Simulation summary

Crystal & Theory & Remark & ΔE$_{ads}$ from the free atom (negative = exothermic) [eV] \\
\hline
single Si adatom on clean NiAl(110) & rev-vdW-DF2 & not checked against measurements & -4.335 \\
Pd_1 on Ir(111) & RPBE & the same calculation in r2SCAN+rVV10 missed its lab check on metal adatoms & -2.942 \\
a single C adatom on Ag(100) & DFT (PBEsol) & not checked against measurements & -4.916 \\
single manganese atom on the (110) face of vanadium & r²SCAN+rVV10 & this method missed its lab check on metal adatoms; functionals disagree on its spin; the slab's magnetism may be an artefact & -3.214 \\
a single Ti adatom on Ru(0001) under 3% of biaxial compression & RPBE & the same calculation in r2SCAN+rVV10 missed its lab check on metal adatoms & -5.467 \\
a single Cl adatom on Fe(100) & RPBE & not checked against measurements & -3.682 \\
Al_1 on W(211) & RPBE & the same calculation in r2SCAN+rVV10 missed its lab check on metal adatoms & -4.252 \\
S_1 on Zn(0001) & RPBE & not checked against measurements & -3.592 \\
Cr_1 on Al(100) & r²SCAN+rVV10 & this method missed its lab check on metal adatoms & -2.539 \\
lone phosphorus adatom on otherwise adsorbate-free β-Mo$_{2}$N(001) & RPBE & not checked against measurements & -5.140 \\
lone chromium adatom on monolayer MoTe$_{2}$ & HSE06+D3(BJ)//r²SCAN+rVV10 & the same calculation in r2SCAN+rVV10 missed its lab check on metal adatoms & -1.291 \\
single Ti atom adsorbed on the Mo(110) surface at a biaxial tensile strain of 3% & r²SCAN+rVV10 & this method missed its lab check on metal adatoms & -4.855 \\
Al/ML-WSe$_{2}$ (single adatom) at 1.5% biaxial tension & rev-vdW-DF2 & the same calculation in r2SCAN+rVV10 missed its lab check on metal adatoms; the program warned about an electronic state & -1.083 \\
single Ru adatom on Cu(100) with 0.25 ML W substituted into the top layer & r²SCAN+rVV10 & this method missed its lab check on metal adatoms; a lower site may have been missed; the adatom is metastable, as it's lower once it enters or rearranges the surface; the adatom is partly embedded, or the surface buckles under it; the added element's arrangement is assumed & -6.396 \\
a single Mo adatom on Ta(110) with Mn in a quarter of its top layer & RPBE & the same calculation in r2SCAN+rVV10 missed its lab check on metal adatoms; the clean slab's structure differs between functionals; the added element's arrangement is assumed & -5.070 \\
Hf_1 on Rh(111) & RPBE & the same calculation in r2SCAN+rVV10 missed its lab check on metal adatoms & -6.921 \\
single adsorbed Pt atom on Pt(111) with Cl coadsorbed at 0.25 ML & r²SCAN+rVV10 & this method missed its lab check on metal adatoms; the adatom is metastable, as it's lower once it enters or rearranges the surface; the slab's magnetism may be an artefact; the clean slab's structure differs between functionals; the added element's arrangement is assumed & -5.900 \\
a single C adatom on monolayer 1T-ZrS2 & r²SCAN+rVV10 & not checked against measurements; the adatom is metastable, as it's lower once it enters or rearranges the surface & -3.869 \\
O_1 on Re(0001) & r²SCAN+rVV10 & not checked against measurements & -6.749 \\
a single C adatom on Hf(0001) & r²SCAN+rVV10 & not checked against measurements; the adatom is metastable, as it's lower once it enters or rearranges the surface; the program warned about an electronic state; the slab's magnetism may be an artefact & -8.250 \\
single Ta adatom on clean InP(110) & rev-vdW-DF2 & the same calculation in r2SCAN+rVV10 missed its lab check on metal adatoms; the adatom is metastable, as it's lower once it enters or rearranges the surface; it lies within the top layers, so is no ordinary adatom & -6.073 \\
one Na atom adsorbed on O-covered TiN(111) (1 ML O at the positions of the next N plane) & RPBE & the same calculation in r2SCAN+rVV10 missed its lab check on metal adatoms; an idealized termination & -2.554 \\
single Al adatom on monolayer h-BN under 3% of biaxial tension & HSE06+D3(BJ)//r²SCAN+rVV10 & the same calculation in r2SCAN+rVV10 missed its lab check on metal adatoms & -0.440 \\
a single Y adatom on graphene & rev-vdW-DF2 & the same calculation in r2SCAN+rVV10 missed its lab check on metal adatoms & -1.693 \\